LC-ωPBE-D3(BJ)/SMD//B3LYP-D4 predicts that Si–O bond cleavage in SiH$_2$(OSiH$_3$)–OSiH$_3$ (hydrogen silsesquioxane cluster model) by HF with H$_3$O⁺ in aqueous solution (3 additional explicit water molecules, 1 M preassociated etchant, associative pathway) (remark: this method missed its lab check) has an effective activation Gibbs energy at 25 °C (maximum rise above the lowest preceding minimum, reactants included) of 66.4 kJ/mol and a log10 of the reaction rate per bond in 1/s from the Eyring equation at 25 °C with the preassociated etchant complex at 1 M of 1.2.
scalar-relativistic r²SCAN gives an isolated pair of neutral Li and Tc atoms (lowest electronic state found, head-on collision, by centre-of-mass energy) (remark: not checked against measurements) a classical turning point at 300 eV of 0.4995 Å, a classical turning point at 1000 eV of 0.3183 Å and a classical turning point at 3000 eV of 0.1842 Å.